Computed values

| compound | space group | system | functional | remark | result |
|---|---|---|---|---|---|
| GaSb | - | N migration by the interstitial mechanism, zinc-blende, charge 0, unpaired electrons: 1 | CCSD(T) embedded in RPA+ | The search reached its limit of time before it had tried every likely hop, so a lower path is likelier than usual; The final single points moved r2SCAN's barrier by +0.23 eV, so it depends on the k-points, or on which electronic state a run finds; The program warned of lost_moment; The region's orbitals weren't clearly set apart from the rest in both structures, so the two regions may not be alike; The program warned of embedding_orbital_count_uncertain and lost_moment | energy barrier for migration in three dimensions 0.68 eV |
| Fe2Mn0.75V0.25Al | I4/mmm | random alloy | DFT-r2SCAN | The cell didn't keep the structure that is given, since it was strained by 11%, so its values are those of a distorted form | formation energy -0.12 eV atom⁻¹ |
| SrAu2 | Imma | (101) surface, ending in Sr over 2 Au | DFT-r2SCAN | - | work function φ 2.20 eV |
| Sn(PF6)F | P1 | V(F) center, on the 1a site, fractional coordinates 0.54, 0.92, 0.87 | r2SCAN+rVV10 with HSE06 band edges | further charges may be stable | ZPL position for hole capture by a center of charge -1 3.93 eV; Franck–Condon relaxation energy on hole trapping by the -1 charge state 1.74 eV; average vibrational quantum for hole capture by a center of charge -1 27 meV; Huang–Rhys factor S (lower bound, hole capture, q = -1) 64.6; crossing-point barrier for nonradiative multiphonon hole capture by the center in charge state -1 0.69 eV; PL band maximum ħω_max for radiative capture of a VBM hole in charge state -1 2.20 eV |
| CaMg2Pt(011) slab | Pnma | outermost layer CaMg, subsurface Pt | DFT-r2SCAN | - | half the trace of the surface stress tensor (tensile positive) 0.3 N/m |
| AgAl5S8(110) slab | F-43m | outermost layer S (out of AlS2), subsurface AlS (out of AlS2) and AgAl3S4 | DFT-r2SCAN | - | displacement of surface sulfur atoms away from the middle of the slab -0.16 Å |
| Cu2ZnSnSe3S | P1 | V(Cu) center, at (0.3, 0.76, 0.53) on Wyckoff site 1a, growth optimized to form this defect | r2SCAN with HSE06 band edges | - | formation energy E_f of the defect with charge 0 for a Fermi level at the top of the valence band 0.82 eV; formation energy E_f of the defect with charge -1 for a Fermi level at the top of the valence band 0.85 eV |
| AgMgAlF6(10-12) slab | P-31c | outermost layer 3 F, subsurface F | DFT-r2SCAN | - | height of occupied surface states above the valence-band maximum (VBM) 0.19 eV; half the trace of the surface stress tensor (tensile positive) 0.5 N/m |
| Ta2W2O11 | R-3m | - | r2SCAN+rVV10 | - | single-layer electron affinity 5.79 eV; single-layer thickness (outermost atoms, center to center) 9.13 Å; single-layer strain on separation from the parent crystal 0.6 %; interlayer spacing in the crystal 8.33 Å; shortest interatomic distance between layers 3.17 Å |
| zinc-blende BN | - | migration of the Mo interstitial, q=+2 | DFT-HSE06 | this method missed its lab check | energy barrier for migration in three dimensions 1.77 eV |
| cubic antiperovskite Ca3GeO | - | small hole polaron | DFT-r2SCAN | no self-trapped carrier was found | E_trap 0.00 eV |
| Y3NTe3 | P21/c | neutral V(Y) center, 4e site (0.34, 0.09, 0.8), under Y-rich conditions | r2SCAN+rVV10 | - | formation energy of the unrelaxed defect 7.79 eV |
| skutterudite IrP3(100) slab | - | outermost layer half a layer of P, subsurface P and Ir, from the bulk band edges | DFT-r2SCAN | - | electron affinity 4.37 eV |
| SrRu2O6 | P-31m | neutral V(Sr) center, Sr-rich | DFT-r2SCAN | - | formation energy of the unrelaxed defect 10.10 eV; change in total magnetization 0.0 Bohr magnetons |
| SI2O6 | C2/c | (001) surface, ending in O over 2 O | r2SCAN+rVV10 | - | theoretical forbidden gap width at the crystal surface 2.22 eV |
| α-SrSiO3 | C2/c | Cl(O) center, Wyckoff site 8f, x = 0.22, y = 0.41, z = 0.38 | DD-RSH-CAM | - | transition level (+/−) above Ev 6.46 eV; transition level (+/−) below Ec 2.48 eV |
| diamond cubic Si | Fd-3m | Sn on Si's site next to interstitial C | DFT-HSE06 | - | pair binding energy (positive = bound) for Sn(Si)⁰ + C(i)⁺ -> (Sn(Si)–C(i))⁺ 0.41 eV; pair binding energy (positive = bound) for Sn(Si)⁰ + C(i)⁰ -> (Sn(Si)–C(i))⁰ 0.41 eV; pair binding energy (positive = bound) for Sn(Si)⁰ + C(i)⁻ -> (Sn(Si)–C(i))⁻ 0.36 eV |
| ZrSnF6 | P2/c | Sn(Zr) center | r2SCAN+rVV10 with HSE06 band edges | further charges may be stable | emission linewidth at room temperature for electron capture by the -1 charge state 0.79 eV |
| Mg4TiN4 | P-1 | Mg(Ti) center | r2SCAN with HSE06 band edges | further charges may be stable | number of unpaired spins in charge state 0 0.00; number of unpaired spins in charge state -1 1; number of unpaired spins in charge state -2 0.00 |
| ZnO | - | vacancy-mediated Si diffusion on the Zn sublattice, q=0 | DFT-r2SCAN | this method missed its lab check | Em in the (0 0 1) plane 2.50 eV |
| BaBPO5 | P3221 | O(i) center | r2SCAN with HSE06 band edges | - | ZPL (e⁻ capture at q = 0) 4.40 eV; lattice reorganization energy λ (e⁻ capture, initial q = 0) 4.85 eV |
| MgAl2Te4(100) slab | I-4 | outermost layer Te, subsurface half a layer of Te and MgAl2 | r2SCAN+rVV10 | - | height of occupied surface states above the valence-band maximum (VBM) 0.82 eV; depth of empty surface states below the conduction band minimum 0.17 eV; half the trace of the surface stress tensor (tensile positive) 0.0 N/m |
| monoclinic ZrO2 | P21/c | Mg(Zr)-Ca(Zr) | PBE0 | the host may rearrange around Ca_Zr–Mg_Zr(-1) | pair binding energy (positive = bound) for Ca(Zr)⁻ + Mg(Zr)⁰ -> (Ca(Zr)–Mg(Zr))⁻ 1.24 eV |
| Fe0.75Zn0.25Ta2O6 | P42/mnm | randomly mixed alloy | r2SCAN+U | - | enthalpy of mixing 0.0 meV per atom; regular solution parameter Ω 0.001 eV per shared site; density ρ 8.22 g/cm3; unit-cell volume increase over the Vegard value 0.0 % |
| DyMoO4Cl | C2/m | Mg(Dy) center | r2SCAN with HSE06 band edges | 4f levels left out | donor level (+/0) above Ev 0.34 eV; donor level (+/0) below Ec 3.46 eV; acceptor level (0/−) above Ev 1.13 eV; acceptor level (0/−) below Ec 2.67 eV |
| Sc6WO12 | R-3 | interstitial H | r2SCAN with HSE06 band edges | - | number of unpaired spins in charge state +1 0.00; number of unpaired spins in charge state 0 1; number of unpaired spins in charge state -1 0.00 |
| C8H16FeN4Na2O4S2 | P21/c | - | r2SCAN+rVV10 | - | single-layer thickness (outermost atoms, center to center) 6.96 Å; interlayer spacing in the crystal 6.54 Å; shortest interatomic distance between layers 1.91 Å |
| ordered Mg0.5Cd0.5Te | I-42d | small hole polaron | r2SCAN+rVV10 | no self-trapped carrier was found | E_trap 0.00 eV |
| BaSi(PO4)2 | C2/m | K(Ba) center | DD-RSH-CAM | further charges may be stable | acceptor level (0/−) above Ev 2.00 eV; acceptor level (0/−) below Ec 7.90 eV |
| ordered Hf0.5Zr0.5O2 | Pc | Mg(Hf)-Ga(Hf), ordered alloy | DFT-r2SCAN | the host may rearrange around Ga_Hf–Mg_Hf(0); the host may rearrange around Mg_Hf(0) | pair binding energy (positive = bound) for Ga(Hf)⁰ + Mg(Hf)⁰ -> (Ga(Hf)–Mg(Hf))⁰ 1.00 eV |
| wurtzite GaN | P63mc | Cr on Ga's site | r2SCAN with HSE06 band edges | - | ZPL position for hole capture by a center of charge 0 2.37 eV; Franck–Condon relaxation energy on hole trapping by the 0 charge state 0.59 eV; average vibrational quantum for hole capture by a center of charge 0 75 meV; Huang–Rhys factor S (lower bound, hole capture, q = 0) 7.9; crossing-point barrier for nonradiative multiphonon hole capture by the center in charge state 0 1.33 eV; PL band maximum ħω_max for radiative capture of a VBM hole in charge state 0 1.78 eV |
| GaAl2As3 | Cc | Mg(Al) center, on the 4a site, fractional coordinates 0.5, 0.08, 0.5 | DFT-HSE06 | - | acceptor level (0/−) above Ev 0.05 eV; acceptor level (0/−) below Ec 2.03 eV |